DFT results

crystal & symmetry & case & theory & remark & result \\
\hline
RbBS3 & P21/c & P on S's site, site 4e at 0.43 0.68 0.67, in the growth that favours it most & r2SCAN with HSE06 band edges & - & E$_{form}$ at the VBM (q = +1) 1.35 eV; E$_{form}$ at the VBM (q = 0) 2.21 eV; E$_{form}$ at the VBM (q = -1) 3.51 eV \\
cubic Cu$_3$Sb$_4$Tb$_3$ & I$\bar{4}$3d & missing antimony atom (VSb), at the chemical potential limit most favorable to the defect & r2SCAN with HSE06 band edges & - & E$_{form}$ at the VBM (q = +2) 2.60 eV; E$_{form}$ at the VBM (q = +1) 2.54 eV; E$_{form}$ at the VBM (q = 0) 2.60 eV; E$_{form}$ at the VBM (q = -1) 2.87 eV; E$_{form}$ at the VBM (q = -2) 3.83 eV; E$_{form}$ at the VBM (q = -3) 4.96 eV \\
Cu2CdGeTeS3 & Cm & Te vacancy, in the growth that favours it most & r2SCAN with HSE06 band edges & further charges may be stable & E$_{form}$ at the VBM (q = 0) 1.35 eV \\
orthorhombic O$_{14}$P$_5$Sb & Pnma & tin-for-antimony substitution (SnSb), at the chemical potential limit most favorable to the defect & r2SCAN with HSE06 band edges & - & E$_{form}$ at the VBM (q = +1) -1.11 eV; E$_{form}$ at the VBM (q = 0) 1.39 eV; E$_{form}$ at the VBM (q = -1) 4.16 eV \\
monoclinic Bi$_3$SbSe$_6$ & P2$_1$/m & missing selenium atom (VSe), 2e site, x = 0.03, y = 0.25, z = 0.89, in the growth limit that most favours the defect & r2SCAN+rVV10 with HSE06 band edges & further charges may be stable & E$_{form}$ at the VBM (q = +2) -0.47 eV; E$_{form}$ at the VBM (q = +1) 0.53 eV; E$_{form}$ at the VBM (q = 0) 1.17 eV \\
ternary skutterudite Rh2Ge3Se3 & R-3 & F on Se's site, site 18f at 0.02 0.19 0.33, in the growth that favours it most & r2SCAN with HSE06 band edges & - & E$_{form}$ at the VBM (q = +1) 1.31 eV; E$_{form}$ at the VBM (q = -1) 2.54 eV; E$_{form}$ at the VBM (q = -2) 3.64 eV \\
rhombohedral YOF & R-3m & Mg on Y's site, in the growth that favours it most & r2SCAN with HSE06 band edges & - & E$_{form}$ at the VBM (q = +2) 0.12 eV; E$_{form}$ at the VBM (q = +1) 0.87 eV; E$_{form}$ at the VBM (q = 0) 2.72 eV; E$_{form}$ at the VBM (q = -1) 3.96 eV \\
tetragonal Ba$_2$CaO$_6$W & I4/m & fluorine-for-oxygen substitution (FO), Wyckoff position 8h (0.24, 0.3, 0), at the chemical potential limit most favourable to the defect & r2SCAN with HSE06 band edges & further charges may be stable & E$_{form}$ at the VBM (q = +1) -2.94 eV; E$_{form}$ at the VBM (q = 0) 0.85 eV \\
tetragonal As$_5$Co$_5$Ta$_4$ & I$\bar{4}$ & nitrogen-for-arsenic substitution (NAs), 8g site at (0.09, 0.21, 0.75), under growth conditions most favorable to the defect & r2SCAN with HSE06 band edges & - & E$_{form}$ at the VBM (q = +3) 3.08 eV; E$_{form}$ at the VBM (q = +1) 4.52 eV; E$_{form}$ at the VBM (q = 0) 5.29 eV; E$_{form}$ at the VBM (q = -1) 6.61 eV; E$_{form}$ at the VBM (q = -2) 7.86 eV; E$_{form}$ at the VBM (q = -3) 9.87 eV \\
Ca2SnO4 & Imma & Pm on Ca's site, site 4e at 0 0.25 0.61, in the growth that favours it most & r2SCAN with HSE06 band edges & - & E$_{form}$ at the VBM (q = +1) -2.46 eV; E$_{form}$ at the VBM (q = 0) 1.21 eV; E$_{form}$ at the VBM (q = -1) 5.15 eV \\
triclinic CuO$_6$Y$_3$ & P$\bar{1}$ & missing copper atom (VCu), μ$_i$ fixed by the host's decomposition phases & r2SCAN with HSE06 band edges & - & E$_{form}$ at the VBM (q = +3) 0.22 eV; E$_{form}$ at the VBM (q = +2) 0.91 eV; E$_{form}$ at the VBM (q = +1) 1.79 eV; E$_{form}$ at the VBM (q = 0) 2.94 eV; E$_{form}$ at the VBM (q = -1) 4.10 eV; E$_{form}$ at the VBM (q = -3) 7.11 eV \\
orthorhombic perovskite LaO$_3$Y & - & zirconium-for-yttrium substitution (ZrY), at the chemical potential limit most favorable to the defect & r2SCAN with HSE06 band edges & further charges may be stable & E$_{form}$ at the VBM (q = +1) -4.41 eV; E$_{form}$ at the VBM (q = 0) 0.86 eV; E$_{form}$ at the VBM (q = -1) 6.30 eV; E$_{form}$ at the VBM (q = -2) 11.72 eV; E$_{form}$ at the VBM (q = -3) 17.29 eV \\